1. Rh3NiGa2 (space group P-3m1): vdW-DF2 (remark: doubtful: it includes the strain energy of another functional's geometry) formation energy from the elements -0.20 eV per atom
2. Ba3Ta2O8 (space group R-3m): r2SCAN+rVV10 formation energy from the elements -3.28 eV per atom
3. Ti2GaN (space group R3m): RPA@r2SCAN formation energy from the elements -1.19 eV per atom
4. BaScIn2 (space group P4/mmm): OFR2 (remark: doubtful: it includes the strain energy of another functional's geometry) formation energy from the elements -0.47 eV per atom
5. Hf4Te3Se (space group C2): hybrid DFT (HSE06) formation energy from the elements -0.90 eV per atom
6. CaMgY4O8 (space group Amm2): DFT (r2SCAN) formation energy from the elements -3.49 eV per atom
7. NbPd2Sn (space group Fm-3m): MACE-MPA-0 (machine-learned potential) formation energy from the elements -0.28 eV per atom
8. GaO (space group F-43m): hybrid DFT (HSE06) (remark: doubtful: it includes the strain energy of another functional's geometry) formation energy from the elements -0.95 eV per atom
9. Al3BP3As (space group Pmm2): WC (remark: doubtful: it includes the strain energy of another functional's geometry) formation energy from the elements -0.38 eV per atom
10. Sc2In2Al3N7 (space group R3m): r2SCAN+D3(BJ)-ATM formation energy from the elements -1.15 eV per atom
11. SrZrO3 (space group R-3): MACE-MPA-0 (machine-learned potential) formation energy from the elements -3.36 eV per atom [observed: SrZrO3 (Pnma): formation enthalpy -1767.3 kJ/mol (298 K)]
12. KSrTlCl6 (space group P312): r2SCAN+D4 formation energy from the elements -1.88 eV per atom